Relaxed structures from a DFT study of a free-standing (010) film of 6 cation layers cut from polar orthorhombic (Pca21) Hf0.5Zr0.5O2; polar axis c, Hf and Zr in alternate planes, with 2 HF taken up on each face per 27 Å² cell

They can include metastable forms, forms that only their symmetry keeps from distorting, and reference structures, such as a clean host or a free molecule. Many lattices were held, and may come from another functional. Learned potentials proposed many of the starting structures, and made any amorphous part.

A film (4 F, 4 H, 6 Hf, 24 O and 6 Zr atoms), relaxed in r2SCAN+rVV10:
44
Lattice="5.0614 0 0 -0.0189 5.2481 0 0 0 29.8" pbc="T T F"
H 3.38 0.206 6.983
H 0.877 2.394 6.976
F 3.226 3.275 6.993
F 0.689 4.57 7.05
O 3.112 0.636 7.805
O 0.597 1.969 7.796
Hf 1.231 0.16 8.713
Zr 3.75 2.492 8.684
O 5.009 3.884 9.668
O 2.462 4.01 9.667
O 5.022 1.259 10.058
O 2.478 1.391 10.06
Hf 1.21 2.798 11.025
Zr 3.736 5.1 11.038
O 3.049 3.297 12.003
O 0.528 4.544 12.029
O 0.536 1.919 12.731
O 3.06 0.674 12.761
Hf 1.223 0.179 13.735
Zr 3.746 2.472 13.723
O 5.018 3.865 14.7
O 2.469 4.032 14.701
O 5.028 1.241 15.1
O 2.478 1.408 15.1
Hf 1.214 2.804 16.066
Zr 3.737 5.096 16.078
O 3.051 3.298 17.04
O 0.528 4.543 17.069
O 3.059 0.674 17.798
O 0.538 1.921 17.772
Hf 1.221 0.175 18.775
Zr 3.746 2.477 18.762
O 5.014 3.884 19.742
O 2.47 4.016 19.74
O 5.02 1.262 20.133
O 2.473 1.387 20.134
Hf 1.223 2.786 21.088
Zr 3.742 5.118 21.117
O 3.104 3.262 21.996
O 0.59 4.595 22.004
F 3.239 0.656 22.807
F 0.701 1.948 22.751
H 3.373 2.83 22.816
H 0.87 5.02 22.824

A film (4 F, 4 H, 6 Hf, 24 O and 6 Zr atoms), relaxed in r2SCAN+rVV10:
44
Lattice="5.0614 0 0 -0.0189 5.2481 0 0 0 29.9" pbc="T T F"
H 4.147 4.898 6.987
H 0.856 2.303 7.12
O 0.248 1.68 7.548
F 2.199 3.487 7.5
O 4.715 4.329 7.517
F 2.739 0.881 7.586
Zr 3.752 2.62 8.642
Hf 1.155 0.027 8.662
O 0.015 3.702 9.827
O 2.518 4.192 9.816
O 0.013 1.113 10
O 2.537 1.535 9.997
Hf 1.3 2.753 11.125
Zr 3.803 5.143 11.137
O 3.035 3.342 12.132
O 0.508 4.5 12.155
O 0.464 1.859 12.745
O 2.987 0.734 12.78
Hf 1.234 0.167 13.809
Zr 3.765 2.487 13.802
O 5.044 3.849 14.799
O 2.495 4.055 14.795
O 5.053 1.232 15.17
O 2.503 1.424 15.17
Hf 1.241 2.803 16.155
Zr 3.764 5.104 16.168
O 3.068 3.306 17.133
O 0.544 4.543 17.163
O 3.072 0.683 17.88
O 0.55 1.919 17.852
Zr 3.769 2.482 18.85
Hf 1.242 0.177 18.863
O 5.037 3.885 19.833
O 2.492 4.022 19.831
O 5.042 1.264 20.22
O 2.496 1.393 20.221
Hf 1.246 2.789 21.177
Zr 3.765 5.122 21.206
O 3.124 3.268 22.087
O 0.61 4.598 22.095
F 0.718 1.95 22.838
F 3.257 0.662 22.894
H 3.396 2.833 22.905
H 0.892 5.024 22.913

A film (4 F, 4 H, 6 Hf, 24 O and 6 Zr atoms), relaxed in r2SCAN+rVV10:
44
Lattice="5.0614 0 0 -0.0189 5.2481 0 0 0 30" pbc="T T F"
H 4.155 4.897 7.011
H 0.865 2.298 7.141
F 2.208 3.485 7.524
O 4.725 4.325 7.539
F 2.747 0.877 7.601
O 0.258 1.676 7.57
Hf 1.167 0.022 8.682
Zr 3.762 2.617 8.662
O 0.025 3.694 9.85
O 2.527 4.19 9.841
O 0.024 1.104 10.022
O 2.548 1.533 10.014
Hf 1.306 2.742 11.146
Zr 3.811 5.14 11.161
O 3.026 3.345 12.164
O 0.498 4.48 12.188
O 2.981 0.737 12.79
O 0.458 1.841 12.756
Hf 1.244 0.154 13.829
Zr 3.778 2.486 13.82
O -0.007 3.829 14.841
O 2.504 4.064 14.84
O 0.002 1.203 15.179
O 2.514 1.439 15.18
Hf 1.241 2.782 16.182
Zr 3.761 5.114 16.209
O 2.972 3.355 17.227
O 0.44 4.454 17.272
O 0.507 1.844 17.819
O 3.032 0.711 17.864
Zr 3.866 2.538 18.849
Hf 1.281 0.134 18.881
O 0.031 3.756 19.988
O 2.521 4.187 20.02
O 2.552 1.602 20.15
O 0.03 1.105 20.198
Zr 3.691 0.029 21.346
Hf 1.244 2.679 21.35
F 0.237 4.393 22.398
O 2.189 0.997 22.479
F 4.769 1.846 22.499
O 2.768 3.609 22.466
H 3.383 2.996 22.896
H 1.61 0.418 22.989
